{"compound": "β-Si3N4 (0001) facet functionalized with NH2 at 6.0/nm² and NH at 6.0/nm²", "system": "surface N atom (bonded to 3 H and Si; donating an H bond to Br, donating an H bond to N; level with the adsorbate-free surface's top heavy atom) beside reacted HBr (split into Br (with no bond to the surface) and H (on N)), adsorbed at a surface density of 0.67 × 10¹⁴ per cm²", "method": "HSE06 ΔSCF on r²SCAN+rVV10 geometries", "remark": "its lab check passed, but had no case like this; other products may be lower", "BE(N 1s) relative to E_vac of the surface prior to adsorption (single-line experimental calibration) [eV]": 404.01, "ΔE_B(N 1s) relative to the substrate line [eV]": 3.57}
{"compound": "surface of dried amorphous SiO2, with exposed Si atoms under strain and 1.4 free OH per square nanometre", "system": "N atom (bonded to H and 2 C, and to Si of the surface) of intact adsorbed HNMe2, adsorbed at a surface density of 0.69 × 10¹⁴ per cm²", "method": "PBEsol ΔSCF on r²SCAN+rVV10 geometries", "remark": "its lab check passed, but had no case like this; one small patch, and a learned potential made the glass; the surface is metastable, as it has a lower form", "BE(N 1s) relative to E_vac of the surface prior to adsorption (single-line experimental calibration) [eV]": 407.50}